The (110) surface of TaNb3 (space group Fm-3m) (9.3 Å film) was studied in GGA-PBEsol, where its surface energy equals 2.37 J/m².